α-PbO2-type polymorph of TiO2 with 1 Ca-for-Ti and 2 F-for-O substitutions in 16 f.u., energetically preferred among sampled configurations, mechanically free, C2 structure / r2SCAN+rVV10 (remark: not checked against measurements; the α-PbO2-type cell's phonons weren't tested) / shortest lattice parameter 4.565 Å / length of the intermediate cell axis 4.943 Å / longest unit-cell edge 5.525 Å / volume per f.u. 31.16 Å3 / maximum atomic displacement from ideal positions 0.31 Å
bare a-InGaZnO4 surface, C atom (bonded to 2 F, and to O and Ga of the surface) of intact adsorbed CF2, adsorbed at a surface density of 0.86 × 10¹⁴ per cm² / r2SCAN ΔSCF on r2SCAN+rVV10 geometries (remark: not checked against measurements; one small patch, and a learned potential made the glass; at best metastable, as a reacted form is lower; a bond of the surface opens) / C 1s CLS relative to C coordinated to 2 F in an isolated CF2 molecule -3.26 eV / C 1s binding-energy shift excluding final-state relaxation, relative to C coordinated to 2 F in gaseous CF2 0.05 eV / final-state term of ΔBE(C 1s) vs. gas-phase CF2 (reference C bonded to 2 F) -3.31 eV